DFT (r2SCAN) predicts that Sc4RhPt2Ag (R-3m) has a λ at the reflectance dip of 450 nm and a reflectivity at the dip wavelength of 22 %.